Task: estimate the rev-vdW-DF2 result for the sublimation 1/2 Ti2(OiPr)4Cl4(s) → TiC6Cl2H14O2(g) (molecular solid, space group: P21/c, formula units per primitive cell: 2) (remark: this method missed its lab check on differences between like compounds; probably too high, as the crystal has no thermal expansion or disorder; a very soft mode may overstate the entropy and pressure).
Answer: ΔS_sub(298 K, 1 bar) 282 J/(mol K)

Q: What does rev-vdW-DF2 give for solid Co(C8H12)(C9H7) (C8H12 has SMILES CC1=C(C)C(C)=C1C, C9H7 has SMILES c1cc[c-]2cccc2c1) (molecular solid, SG P21, 2 f.u./primitive cell) (remark: this method missed its lab check on differences between like compounds; probably too high, as the crystal has no thermal expansion or disorder; a very soft mode may overstate the entropy and pressure)?
A: The ΔS_sub(298 K, 1 bar) is 224 J/(mol K).

Q: What does rev-vdW-DF2 give for 1/3 Ru₃(CO)₁₂(s) → RuC₄O₄(g) (molecular solid, space group: P21/c, formula units per primitive cell: 4) (remark: this method missed its lab check on differences between like compounds; probably too high, as the crystal has no thermal expansion or disorder)?
A: The ΔS_sub(298 K, 1 bar) is 218 J/(mol K).

Q: What does rev-vdW-DF2 give for solid CH3BCl5NSi (SMILES CN(B(Cl)Cl)[Si](Cl)(Cl)Cl) (molecular solid, space group: P21/m, formula units per primitive cell: 2) (remark: this method missed its lab check on differences between like compounds; probably too high, as the crystal has no thermal expansion or disorder)?
A: The ΔS_sub(298 K, 1 bar) is 196 J/(mol K).

Task: estimate the rev-vdW-DF2 result for Ta₂I₁₀(s) → Ta₂I₁₀(g) (molecular crystal, P1̄, Z = 1 per primitive cell, hypothetical packing taken from the Nb analogue) (remark: this method missed its lab check on differences between like compounds; probably too high, as the crystal has no thermal expansion or disorder; the crystal's vibrations may need more k-points).
Answer: ΔS_sub(298 K, 1 bar) 226 J/(mol K)

Task: estimate the rev-vdW-DF2 result for solid Sn(OCH2tBu)2 (molecules joined by long bonds, space group P1, 2 formula units per primitive cell) (remark: this method missed its lab check on differences between like compounds; probably too high, as the crystal has no thermal expansion or disorder).
Answer: ΔS_sub(298 K, 1 bar) 257 J/(mol K)

Q: What does rev-vdW-DF2 give for CrO₂F₂(s) → CrO₂F₂(g) (4-formula-unit primitive cell of the layered P21/c crystal) (remark: this method missed its lab check on differences between like compounds; probably too high, as the crystal has no thermal expansion or disorder; the volume may be wrong, to judge by measurements; the crystal's bond lengths may be wrong, to judge by measurements)?
A: The ΔS_sub(298 K, 1 bar) is 167 J/(mol K).

Q: What does rev-vdW-DF2 give for solid Ti(C7H7)(C5H5) (C7H7 has SMILES C1=CC=C[CH-]C=C1) (molecular crystal, space group Pnma, 4 formula units per primitive cell, hypothetical packing copied from the Zr analogue) (remark: this method missed its lab check on differences between like compounds; probably too high, as the crystal has no thermal expansion or disorder)?
A: The ΔS_sub(298 K, 1 bar) is 187 J/(mol K).